HSE06 gives Ca on Zr's site next to N on O's site in monoclinic ZrO2 (P21/c) (in its lowest form at each charge) (remark: the supercell may bias an open shell's anisotropy; not checked against measurements) an algebraically smallest eigenvalue of P_ij, the elastic dipole tensor, in the +2 charge state with E_F at the valence-band edge (positive if the crystal expands) of 6.8 eV, a middle principal elastic dipole moment at charge +2, Fermi level at VBM (sign convention: positive expands the crystal) of 16.1 eV and a largest elastic dipole eigenvalue at charge +2, Fermi energy at the valence-band maximum (positive if the lattice expands) of 21.6 eV. HSE06 predicts that the Al(Y)-Hf(Y) complex in cubic Y2O3 (Ia-3) (charge 0, spin 1/2, on the Y site with 6 O at a mean 2.28 Å and the Y site with 6 O at a mean 2.28 Å, about C1 symmetry, nucleus: Y with 6 O at 2.26 to 2.35 Å, 3.8 Å from the atom with the most spin) (remark: hardly checked against measurements for such a metal; the orbital term is left out, and may be large; the isotropic part lacks core polarization) has a smallest-magnitude principal component of A(⁸⁹Y) of -17.9 MHz, a ⁸⁹Y hyperfine A-tensor eigenvalue of second-largest magnitude of -18.7 MHz and a largest-magnitude principal component of A(⁸⁹Y) of -26.1 MHz. ωB97X-D3(BJ) gives an intermediate of the gas-phase ligand exchange Ir(CH2CHCHCH2)Cp + AlCl3 → Ir(CH2CHCHCH2)Cl + AlCpCl2 (singlet state, old and new bonds both present) an iridium–carbon distance for the bond that the reaction cleaves of 2.30 Å, a Mayer bond order (MBO) of the Ir–C bond cleaved during the reaction of 0.85, an aluminum–chlorine distance for the bond that the reaction cleaves of 2.21 Å, a Mayer bond order (MBO) of the Al–Cl bond cleaved during the reaction of 0.84, an Ir–Cl distance (bond formed in the reaction) of 2.42 Å and an Ir–Cl Mayer BO (bond made in the reaction) of 0.39. r2SCAN+rVV10 gives the reaction As(CH3)3(g) → As(CH3)2* + CH3* (dissociative adsorption; As(CH3)2 goes to the As atom and CH3 to the Al atom) at two bonded surface atoms (bare Al and bare As) on bare AlAs (110) surface (simulation cell of area 1.36 nm²) (remark: charges from the smooth valence density) a QTAIM charge on the reacting Al atom at the transition state of 2.04 e and a QTAIM charge on the reacting C atom at the transition state of -0.65 e. RPBE//r2SCAN+rVV10 predicts that the removal of one surface atom as Ag(g) on O adsorbed on clean Ag(100), coverage 9.0 nm⁻² (cell area 1.33 nm²) (remark: not checked against measurements; a rebuilt layer, which a real surface needn't reach; an upper bound) has a ΔE_rem (minimum over sites found, any ligands supplied by the surface) of 2.17 eV. LAK on r2SCAN geometries predicts that InSb (space group F-43m) doped with 9.0×10²⁰ cm⁻³ Be occupying 6.25% of the In sublattice (periodically arranged neutral impurities, cell dimensions from r2SCAN+rVV10 for the undoped crystal, no spin-orbit interaction) (remark: not checked against measurements) has a penetration of the Fermi level into the valence band of the impurity-free host with as many holes in a uniform negative background of 0.303 eV. rev-vdW-DF2//r2SCAN+rVV10 predicts that GaEt3 adsorbed on 4H-SiC(0001), with one H on each top Si atom (coverage 1.02 per nm², intact) (remark: not checked against measurements) has a ΔE_ads (negative means binding) of -0.56 eV. HSE06 predicts that the Be(Ga)-V(Ga) complex in zinc-blende GaAs (net magnetization 2 μB (q = -2), 1 μB (q = -3)) (remark: the pair isn't bound at some charges; such barriers missed their lab check, and real ones can be far lower) has a Marcus electron-capture barrier, q = -2 of 0.37 eV and a Marcus barrier for valence-band hole capture by the -3 charge state of 0.36 eV. r2SCAN predicts that an O atom (neighbours Ga at 1.85 Å (which has 4 O), Ga at 1.90 Å (4 O), Ga at 1.92 Å (5 O); 3.09 Å from the defect) at an O vacancy holding one H (charge -1; as H on metal; the missing O was bonded to 3 Ga; nearest metals Ga at 1.8 Å, Ga at 1.8 Å, Ga at 2.6 Å, Ga at 3.4 Å and Ga at 3.5 Å) in amorphous oxide of In and Ga in the atomic ratio 1:5 (remark: not checked against measurements; a learned potential made the glass; metals trap two of the electrons, and in HSE06 such forms are almost never as stable as charge +1; includes a lasting rearrangement of the glass; without the cell's charged background, about 0.2 eV higher per unit of positive charge; with the core hole its sign may differ) has an initial-state ΔBE(O 1s) vs. the O mean in the defect-free film of -0.20 eV and a change in the atom's initial-state O 1s binding energy on introducing the defect of -0.75 eV. PBEsol on HSE06 geometries predicts that the Ge(Ga)-N(O) complex in β-Ga2O3 (charge +1, spin 1/2, on the Ga site with 4 O at a mean 1.84 Å and the O site with 3 Ga at a mean 1.87 Å, about C1 symmetry, nucleus: Ga with 4 O at 1.83 to 1.86 Å, 3.42 Å from the atom with the most spin) (remark: the isotropic part lacks core polarization) has an isotropic hyperfine parameter a(⁶⁹Ga) of -10.9 MHz and an axial hyperfine coupling constant b of ⁶⁹Ga (with A∥ = a + 2b) of 0.48 MHz. r2SCAN+rVV10//rev-vdW-DF2 gives AlHI2 adsorbed on Al-terminated D023-ZrAl3(110) (remark: the same calculation in rev-vdW-DF2 missed its lab check on binding energies) a harmonic ΔG_ads at 200 °C, 10 Pa of -1.38 eV, a harmonic ΔG_ads at 300 °C, 10 Pa of -1.11 eV and a harmonic ΔG_ads at 400 °C, 10 Pa of -0.84 eV. rev-vdW-DF2 predicts that Ti(NH2)Cp2 adsorbed on N/Ti-terminated TiN(100) (remark: this method missed its lab check) has a ΔE_f [Ti(s), CH4(g), NH3(g), H2(g) reference] of 7.99 eV. LAK on r2SCAN geometries gives an H atom (neighbours Zn at 1.66 Å (which has 3 O), Zn at 1.68 Å (3 O); nearest O at 2.76 and 2.76 Å) at two interstitial H from a split H2 (charge 0; as one H on metal and a hydroxyl; the metals nearest to either H are Zn at 1.7 Å, Zn at 1.7 Å, Zn at 2.3 Å, Ga at 2.4 Å and Ga at 2.6 Å) in underdense amorphous InGaZnO4 of density 5.53 g/cm³ (remark: such values missed their lab check, which had only other elements; a learned potential made the glass) a ²H quadrupole coupling constant C_Q of 0.055 MHz and an EFG asymmetry parameter η of 0.64. PW6B95-D3(BJ)//ωB97X-D3(BJ) predicts that the gas-phase protolysis MoCp2Cl2 + HI → MoCpCl2I + CpH (remark: the same calculation in ωB97M-V missed its lab check on transition metals' reaction enthalpies) has an enthalpy change from reactants to products at 298 K of 43.0 kJ/mol. r2SCAN predicts that an O atom (bonded to 4 In; 3.13 Å from the defect) at an O vacancy holding one H (charge +1; as H on metal; the missing O was bonded to 4 In; nearest metals In at 2.1 Å, In at 2.2 Å, In at 2.3 Å, In at 2.8 Å and In at 3.8 Å) in amorphous In-Ga-Zn-O (In:Ga:Zn = 4:1:1) (remark: not checked against measurements; a learned potential made the glass; without the cell's charged background, about 0.2 eV higher per unit of positive charge; with the core hole its sign may differ) has an initial-state ΔBE(O 1s) vs. the O mean in the defect-free film of 0.19 eV and a change in the atom's initial-state O 1s binding energy on introducing the defect of -0.03 eV. harmonic transition-state theory on rev-vdW-DF2 gives the reaction Ru(dmpd)2* → Ru(CH3C(CH)CHC(CH2)CH3)(dmpd)* + H* on Ru(0001) precovered with 1.3 dmpd per nm² (1.59 nm² cell, dmpd: 2,4-dimethylpentadienyl) (remark: this method missed its lab check on clean surfaces' barriers; may be too fast, as any rise to the separated fragments isn't counted) a log10(k_1/s⁻¹), forward step, T = 200 °C of 11.8, a log10(k_1/s⁻¹), forward step, T = 300 °C of 12.2 and a log10(k_1/s⁻¹), forward step, T = 400 °C of 12.5. DLPNO-CCSD(T)/CBS//B3LYP-D4 plus ωB97M-V/SMD solvation gives the Si–Si oxidation reaction between the ClO⁻ anion and the Si(SiH3)2F–SiH3 molecular cluster model of silicon in water (explicit solvation by 3 extra waters, 1 molar etchant, oxidation in more than one elementary step) (remark: this method missed its lab check; no saddle was found, so a constrained structure stands in for it) a Gibbs free energy of the first transition state (Si-O bond formation) relative to the separated reactants at 25 °C of 39.4 kJ/mol. r2SCAN+rVV10 predicts that an orthorhombic (Pca2_1) Hf0.5Zr0.5O2(001) ferroelectric capacitor with O-terminated RuO2(100) electrodes at zero bias (8 cation planes thick, ordered alloy, rutile RuO2 strained to fit the film, abrupt single-domain model, polarization counted from cubic fluorite, with 1/2 O added for each outermost cation at its top interface) (remark: not checked against measurements; sensitive to spin) has an interface-averaged electron Schottky barrier in the up-polarized state minus that in the down-polarized state of 0.68 eV. r2SCAN predicts that interstitial vanadium diffusion in MoP (P-6m2) has a Bader charge of V in the lowest-energy configuration of 0.78 e, a magnetic moment of V in the lowest-energy state of 0 Bohr magnetons, a relaxation volume in the lowest-energy state of 18.0 Å3, a closest V-P contact in the lowest-energy structure of 2.18 Å and a closest V-Mo contact in the lowest-energy structure of 2.34 Å. ωB97M-V/SMD//B3LYP-D4 predicts that Si–N bond scission by NH4⁺/HF2⁻ in water for the SiH(OH)2-NHSiH3 cluster model of silicon nitride (microsolvated by 3 additional H2O, c(preassociated etchant) = 1 mol/L, associative path) (remark: this method missed its lab check) has a Gibbs energy ΔG of the post-reactive complex relative to the reactants at infinite separation (25 °C) of -20.9 kJ/mol. HSE06 on r2SCAN geometries predicts that a Zn atom (bonded to 5 O at 1.98 to 2.47 Å) in amorphous In-Ga-Zn oxide (In:Ga:Zn = 5:1:6) (defect-free, quenched sample 6) (remark: such values missed their lab check; a learned potential made the glass) has a ⁶⁷Zn NMR quadrupolar coupling parameter C_Q of -23.4 MHz. HSE06 predicts that B on Zn's site in MgZn3Se4 (P-43m) (an ordered alloy, with the pure elements as reservoirs) (remark: not checked against measurements) has a midgap formation energy of 2.52 eV, a lowest-formation-energy charge state at midgap of 1 e and a formation energy in the +1 charge state with the Fermi level at the valence band maximum of 1.20 eV. r2SCAN+rVV10 gives the band of the Si-O stretch of OH bonded to La and Si (2 modes per cell) at the reacting site before the step La-O-H* + Hf(NMe2)4 → La-O-Hf(NMe2)3* + HNMe2 (earlier: LaCp3 binds at O-H and loses Cp as CpH, then H2O replaces the grafted group's Cp with OH, releasing CpH (twice)) on α-cristobalite SiO2(101) with 4.9 single silanols per nm² (1.6 nm² cell) (remark: such values missed their lab check in r2SCAN+rVV10; other bonds also changed, which the equation doesn't show) a lowest harmonic frequency in the band of 931 1/cm and a ν̃_harm of the band's highest-wavenumber component of 947 1/cm. LAK on r2SCAN geometries gives an O atom (bonded to 3 In and 1 Zn; 2.95 Å from the defect) at interstitial H (charge +1; as a hydroxyl; nearest metals In at 2.6 Å, Zn at 2.6 Å, In at 2.7 Å, In at 2.7 Å and In at 3.0 Å) in amorphous oxide of In and Zn in the atomic ratio 2:1 (remark: such values missed their lab check; a learned potential made the glass; includes a lasting rearrangement of the glass) a C_Q (e²qQ/h) of ¹⁷O of 1.78 MHz. DD-RSH-CAM predicts that Bi on Al's site in alpha-AlF3 (R-3c) (remark: a further charge may be stable) has a lowest stable defect charge state of -4 e. r2SCAN+rVV10 on rev-vdW-DF2 geometries gives an ordered monolayer of the carboxylic acid C7H6O2 (R-COOH → RCOO* + H*, R = phenyl, H* on a surface anion) on clean rutile SnO2(110) slab (remark: not checked against measurements; sensitive to the slab's thickness; a small difference, which magnifies errors) a ΔE_rxn per additional molecule for a coverage change from 2.33 to 3.11 nm⁻² (exothermic if negative) of -2.3 eV and a ΔE_rxn per additional molecule for a coverage change from 3.11 to 4.66 nm⁻² (exothermic if negative) of -1.9 eV. r2SCAN with half a core hole predicts that an O atom (of a hydroxyl; neighbours Zn at 2.05 Å (which has 4 O), Ga at 2.08 Å (5 O), Zn at 2.15 Å (4 O); H at 0.978 Å; 0.98 Å from the defect) at interstitial H (charge +1; as a hydroxyl; nearest metals Zn at 2.4 Å, Ga at 2.4 Å, Zn at 2.4 Å, Ga at 2.6 Å and Zn at 3.0 Å) in amorphous oxide of Ga and Zn in the atomic ratio 1:1 (1 eV line broadening, absolute energy scale set by the measured peak of ZnO) (remark: such values missed their lab check; a learned potential made the glass) has a X-ray absorption onset E_onset at the O K edge (0.25 Mb criterion) of 534.15 eV, a normalized first moment of the O K-edge XAS spectrum over 528–548 eV of 539.97 eV, a position of the 1st of 2 absorption peaks at the O K edge of 539.1 eV and an E_peak (O K-edge XAS, 2nd of 2 peaks) of 546.7 eV. DD-RSH-CAM predicts that Ag on Hf's site in HfZrO4 (Cmmm) has a distance between Ag and its nearest neighbor O in the -3 charge state of 2.27 Å and an Ag dopant offset from the lattice site at q = -3 of 0.02 Å. PBEsol on HSE06 geometries predicts that the Ga(Al)-V(O) complex in alpha-Al2O3 (R-3c) (charge +1, spin 1/2, about C1 symmetry, nucleus: O with 4 Al at 1.88 to 1.96 Å, 3.13 Å from the atom with the most spin) (remark: this charge is never the stable one) has an a_iso(¹⁷O) of -17.5 MHz, an electron–nuclear dipolar coupling constant T for ¹⁷O (A∥ = A_iso + 2T) of -4.23 MHz, an e²qQ/h for ¹⁷O of 2.55 MHz and a Voronoi spin population of the atom of 0.035 electrons. r2SCAN-D4/SMD//B3LYP-D4 predicts that the water-phase oxidation of Si-Si in the silicon model cluster SiH2F-SiH3 by H2O2 with the F⁻ anion (stepwise oxidation by 1 molar preassociated etchant with 3 added explicit waters) (remark: this method missed its lab check) has an effective activation Gibbs energy at 25 °C (maximum rise above the lowest preceding minimum, reactants and off-path minima included) of 40.3 kJ/mol and a lg(k/s⁻¹) per bond from Eyring theory at 25 °C and c(preassociated etchant) = 1 mol/L of 5.7. r2SCAN+rVV10 gives the reaction S-S + HCl → S-Cl + H-S of one molecule with one S-S bond in amorphous GeS2 (at one 2.06 Å bond picked as typical, with the attacked S bonded to 1 S and 1 Ge, and the leaving S to 1 S and 1 Ge at an angle of 95° to the bond) (remark: this method missed its lab check on reaction energies; a learned potential made the glass) a reaction energy relative to the gas-phase molecule and the pristine glass (negative = exothermic) of 0.38 eV. TASK gives interstitial H near Si3N4 on polar GaN faces (1.0 Å into amorphous Si3N4 from interface 1, Ga face (0001) of GaN against Si3N4, bonded to 1 N at charge +1 and to 1 Si at charge -1) (remark: one site in one model; the defect moves or rebonds away from this site; the same calculation in HSE06 missed its lab check) a defect effective U parameter centered on charge state 0 of -3.10 eV.